Calculated properties

r²SCAN+rVV10 gives Cu(001) on N-terminated tungsten carbide-structured TaN(0001) a work of separation W_sep of 3.18 J/m^2, a min(W_sep, 2γ_metal) of 3.18 J/m^2, an equilibrium wetting angle θ_eq of 55 degrees and an equilibrium interfacial distance d_0 of 1.68 Å.
r²SCAN+rVV10 predicts that MgCN₂(011̄2) [R3̄m] grown on CaCd₂P₂(101̄1) [P3̄m1] has a work of separation W_sep of 0.45 J/m^2, a shortest nearest-neighbor distance across the interface of 2.44 Å and a dipole potential step across the interface of -0.47 eV.
r²SCAN+rVV10 predicts that ThN(100) [Fm3̄m] grown on CsPbBr₃(010) [Pnma] (remark: this method failed a lab check: work of separation) has a work of separation W_sep of 1.34 J/m^2.
r²SCAN+rVV10 gives IrGe(011) [Pnma] grown on Rh₂O₃(010) [Pbcn] (remark: this method failed a lab check: work of separation) a work of separation W_sep of 2.70 J/m^2.